Computed values

At the HSE06 level, orthorhombic K2SiAsP (Ima2, no. 46) (remark: doubtful: it includes the strain energy of another functional's geometry) shows an energy of mixing from K2SiP2 and K2SiAs2 in the Ibam structure of 2.832 meV/atom.